{"compound": "cubic SiZr", "space_group": "Fm-3m", "method": "RPA@r²SCAN", "energy difference ΔE with respect to the Cmcm phase [meV atom⁻¹]": 274.7}
{"compound": "MgMoO4", "space_group": "I41/amd", "method": "MACE-MPA-0 (machine-learned potential)", "remark": "doubtful: it includes the strain energy of another functional's geometry", "energy difference ΔE with respect to the Cmcm phase [meV atom⁻¹]": 80.84}